| formula | symmetry | functional | bulk modulus K [GPa] |
|---|---|---|---|
| monoclinic AsNbPTa | Cm, #8 | SevenNet-0 (machine-learned potential) | 166 |
| trigonal Ba₃CoO₉V₂ | P3̄m1, #164 | PET-OMat-S (machine-learned potential) | 127 |
| hexagonal Ba₃BiNa₃Sb₂ | P6̄2m, #189 | r2SCAN meta-GGA | 28 |
| FePtNi3 | Imm2 | EAM (force field) | 181 |